First-principles data

oxidation of the Si-C bond in the SiC-or-SiCO model cluster Si(OH)F2-CH2SiH3 by H2O2 in water, 3 more waters included explicitly, 1 mol dm⁻³ etchant, oxidation proceeds stepwise; LC-ωPBE-D3(BJ)/SMD//B3LYP-D4 (remark: this method missed its lab check; in ωB97M-V/SMD it lies below a neighboring minimum, so is no barrier from that side); first transition-state free energy with respect to infinitely separated reactants (silicon–oxygen bond formation and hydrogen transfer, 25 °C) 54.2 kJ/mol
amorphous HfO2 on amorphous Al2O3, O atom (bonded to 3 Al at 1.74 to 1.85 Å; 2.4 Å from the defect's centre; 3.0 Å into the amorphous Al2O3 from the interface) at an O vacancy (charge 0; 1.9 Å into the amorphous Al2O3 from the interface) in a stack; HSE06 ΔSCF (remark: atoms' shifts narrowly missed their lab check; one small model of the interface); O 1s core-level shift with respect to the mean binding energy in the interior of a-Al2O3 without the defect -0.03 eV